DFT results

Q: What does LAK on r2SCAN geometries give for an O atom (bonded to 2 In and 2 Zn at 2.02 to 2.20 Å) in amorphous indium zinc oxide with an atomic In:Zn ratio of 2:1 (defect-free, melt-quenched sample 3) (remark: such values missed their lab check; a learned potential made the glass)?
A: The ¹⁷O C_Q is -2.80 MHz.

Q: What does r2SCAN+rVV10 give for initially bare GaN(10-10), after replacing 1.0 N per nm² by 3 F each (surface unit cell of 0.99 nm²) (remark: from a provisional projection)?
A: The mean ICOHP per F-Ga bond, added F with 1 Ga neighbors is -7.25 eV and the mean ICOBI per F–Ga bond, added F with 1 Ga neighbors is 0.69.

Q: What does DFT (PBEsol) give for the band of the Si-O stretch of OH bonded to Si (the lower in wavenumber of 2 such; one mode per cell) at the reacting site after the step O-H* + O-MoOCl3* → (O)2MoOCl2* + HCl (earlier: MoOCl4 binds at O-H and loses Cl as HCl) on amorphous SiO2 with 4.1 OH per nm² (1.5 nm² cell) (remark: one small patch, and a learned potential made the glass; another conformer than in r2SCAN+rVV10; the product may have lower forms)?
A: The mean length of the bonds involved in the stretch is 1.636 Å.

Q: What does r2SCAN+rVV10 give for the reaction Si-Si + H2 → Si-H + H-Si of one molecule with one Si-Si bond in amorphous SiOₓ with x = 1.5 (modelled as Si44O66) (at one 2.34 Å bond picked as typical, with the attacked Si bonded to 2 O and 2 Si, and the leaving Si to 4 Si at angles of 96°, 97° and 104° to the bond) (remark: not checked against measurements; the glass is a bond-switching model)?
A: The ΔE(free molecule + empty glass → pre-reaction complex) is 0.34 eV.

Task: estimate the RPBE ΔSCF on r2SCAN+rVV10 geometries result for a C atom (in C4H10Al; bonded to 2 H, C and Al; one of 2 alike) of the adsorbed product of the step AlEt3 → AlEt2* + Et* on clean TiN(100) (surface coverage 0.86 nm⁻²) (remark: not checked against measurements; the product may have lower forms).
Answer: core-level C 1s binding-energy shift (relative to C bonded to 2 H, C and Al in gaseous AlEt3, after adding the adsorbate-free surface's work function) -2.36 eV

Q: What does r2SCAN meta-GGA give for an added Rh atom in a-LaAlO3 (average of the lowest-energy sites of the cells) (remark: not checked against measurements; a learned potential made the glass)?
A: The trap level E_t − E_v (+3/+2) is 0.91 eV, the trap level E_t − E_v (+2/+1) is 1.52 eV and the trap level E_t − E_v (+1/-1) is 2.66 eV.

Q: What does r2SCAN with a full core hole give for an O atom (of a hydroxyl; neighbours Zn at 2.01 Å (which has 4 O), Zn at 2.02 Å (4 O), Zn at 2.04 Å (4 O); H at 0.979 Å; 0.98 Å from the defect) at interstitial H (charge +1; as a hydroxyl; nearest metals Zn at 2.5 Å, Zn at 2.5 Å, In at 2.7 Å, Zn at 2.7 Å and In at 3.0 Å) in a-InGaZnO (In:Ga:Zn = 2:1:3) (broadened by 1 eV, energy scale aligned to the experimental peak of ZnO) (remark: such values missed their lab check; a learned potential made the glass)?
A: The oxygen K-edge photoabsorption onset (defined by σ reaching 0.25 Mb) is 534.15 eV, the O K-edge absorption centroid position in the 528–548 eV window is 539.40 eV, the location of the 1st of 2 maxima in the O K-edge absorption cross-section is 536.9 eV and the O K-edge XAS peak position (peak 2 of 2) is 538.7 eV.

Q: What does rev-vdW-DF2 give for the Mo(110)/double-layer graphene coincidence interface containing Mn (one solute in every 1.12 nm², 16:22 surface cells coincident, 6.2° twist, graphene lattice strained by -0.1% and -2.6%) (remark: the same calculation in r2SCAN missed its lab check; an idealized interface, with no sites tried inside the graphene)?
A: The Rice-Wang change in work of separation per solute atom, solute on the Mo fracture surface (negative if embrittling) is 0.00 eV.